First-principles data

Formula; Case; Theory; Remark; Energy relative to bulk rutile (P42/mnm) [meV per cation]; Bulk energy of the corresponding polymorph with respect to rutile (P42/mnm) [meV per cation]
anatase TiO2 (101) (bulk I41/amd, free-standing slab, 5 cation layers); clean slab; LDA on r2SCAN+rVV10 geometries; "not checked against measurements; these methods wrongly put other TiO2 phases below rutile"; 155.5; -35.8